[r2SCAN+rVV10 on r2SCAN geometries] extra Cu atom in borophosphosilicate glass at a 3:2:14 ratio of B to P to Si, charge 0, mean over cells' lowest sites (remark: not checked against measurements; the glass is a bond-switching model): solution energy (against bulk Cu) = 2.81 eV, solution energy (against a free Cu atom) = -1.32 eV
[PBE0-D3(BJ)] the gas-phase reaction Ge2H6 + NH3 → GeH2(GeH3)(NH2) + H2 (remark: not checked against measurements; the barrier from the reactants' complex may be much higher): activation enthalpy at 298 K (one step, from separated reactants) = 185.7 kJ/mol, activation entropy at 298 K and 1 bar (one step, from separated reactants) = -134 J/(mol K)
[G₀W₀@r2SCAN + r2SCAN relaxation energies] ferroelectric lithium niobate, Li-site Ru (remark: less sure for a partly filled d or f shell; an unsure finite-size correction; the carriers may be the host's own; a charge may not be stable; the host's gap is unsure; not converged with the cell's size; not checked against measurements): transition level above valence band (+7/+6) = 0.47 eV
[harmonic transition-state theory on RPBE//rev-vdW-DF2] reaction Ru(C2H5)Cp(CO)2* + O* → Ru(C2H4)Cp(CO)2* + OH* on Ru(0001) precovered with 5.0 O per nm², 1.59 nm² cell (remark: may be too fast, as any rise to the separated fragments isn't counted): log10 of the forward rate constant in s⁻¹ (200 °C, per site at unit coverages) = -7.9, log10 of the forward rate constant in s⁻¹ (300 °C, per site at unit coverages) = -4.4, log10 of the forward rate constant in s⁻¹ (400 °C, per site at unit coverages) = -2.0
[PBEsol ΔSCF on r2SCAN+rVV10 geometries] clean (10-10)-oriented AlN surface, surface Al atom (bonded to 3 N, and to F of the adsorbate; 0.2 Å above the adsorbate-free surface's top heavy atom) beside reacted NF3 (split into N (on N) and 3 × F (on Al)), coverage 1.08 per nm² (remark: its lab check passed, but had no case like this; other products may be lower): core-level Al 2p3/2 binding-energy shift (relative to the substrate's own line) = -0.21 eV
[r2SCAN with half a core hole] amorphous multicomponent oxide with In, Ga and Zn cations in a mole ratio of 5:1:3, O atom (neighbours Ga at 1.85 Å (which has 4 O), Zn at 1.97 Å (4 O), In at 2.24 Å (6 O), Zn at 2.47 Å (4 O)), defect-free, quenched sample 2, 1 eV broadening, energy scale calibrated to ZnO's measured peak (remark: not checked against measurements; a learned potential made the glass): peak cross-section of the O K-edge absorption (1st of 2 peaks) = 0.93 Mb, peak cross-section of the O K-edge absorption (2nd of 2 peaks) = 1.32 Mb
[rev-vdW-DF2] sublimation 1/2 Ti2(OiPr)6Cl2(s) → TiC9ClH21O3(g), molecular crystal, space group P43212, 4 formula units per primitive cell (remark: this method missed its lab check on differences between like compounds): change in zero-point energy on sublimation = -4.5 kJ/mol
[r2SCAN+rVV10] a-SiCN:H (39 at.% H, Si36N22C28H54), reaction Si-N + HF → Si-F + H-N of one molecule with one Si-N bond, at one 1.76 Å bond picked for a low transition state, with the attacked Si bonded to 1 H, 1 N and 2 C, and the leaving N to 3 Si at angles of 106° and 117° to the bond (remark: this method missed its lab check on reaction energies; the glass is a bond-switching model): free energy of reaction (each gas at 1 bar, 25 °C) = -0.79 eV, free energy of reaction (each gas at 1 bar, 400 °C) = -0.24 eV, free energy of reaction (each gas at 1 bar, 900 °C) = 0.47 eV
[DFT (r2SCAN)] amorphous multicomponent oxide with In, Ga and Zn cations in a mole ratio of 2:1:2, O atom (bonded to 3 In and 1 Zn; 3.22 Å from the defect) at an O vacancy (charge +2; the missing O was bonded to 1 In and 2 Ga; nearest metals Ga at 2.6 Å, In at 2.7 Å, Ga at 2.8 Å, Zn at 3.3 Å and Ga at 3.3 Å) (remark: not checked against measurements; a learned potential made the glass; without the cell's charged background, about 0.2 eV higher per unit of positive charge; with the core hole its sign may differ): initial-state O 1s binding-energy shift (relative to its element's mean in the defect-free film) = 0.03 eV, initial-state O 1s binding-energy shift (relative to the same atom without the defect) = 0.02 eV
[HSE06 ΔSCF on r2SCAN geometries] gallium nitride, defect pair of a Ga vacancy and Ga-site Sn, charge -2, atom: N with 3 Ga at 1.84 to 1.85 Å, 2.1 Å from the defect (remark: such values missed their lab check): core-level N 1s binding-energy shift (relative to the perfect crystal) = -2.31 eV
[r2SCAN ΔSCF on r2SCAN+rVV10 geometries] amorphous SiO2 with 4.1 OH per nm², Si atom (in Cl2HSi; bonded to H and 2 Cl, and to O of the surface) of the adsorbed product of the step O-H* + SiHCl3 → O-SiHCl2* + HCl, coverage 0.69 per nm² (remark: its lab check passed, but had no case like this; one small patch, and a learned potential made the glass; the surface is metastable, as it has a lower form; the product may have lower forms): core-level Si 2p3/2 binding energy (from the vacuum level of the adsorbate-free surface, calibrated to one measured line) = 109.06 eV, core-level Si 2p3/2 binding-energy shift (relative to the substrate's own line) = 0.20 eV, initial-state part of the Si 2p3/2 shift (relative to the substrate's own line) = 0.28 eV, final-state (screening) part of the Si 2p3/2 shift (relative to the substrate's own line) = -0.08 eV
[ωB97M-V//PBE0-D3(BJ)] gas-phase reaction W(NtBu)2(OiPr)2 → W(NtBu)2H(OiPr) + Me2CO (remark: not checked against measurements): reaction enthalpy at 298 K = 140.1 kJ/mol, Gibbs energy of reaction at 298 K and 1 bar = 81 kJ/mol, Gibbs energy of reaction at 500 K and 1 bar = 40 kJ/mol, Gibbs energy of reaction at 700 K and 1 bar = -2 kJ/mol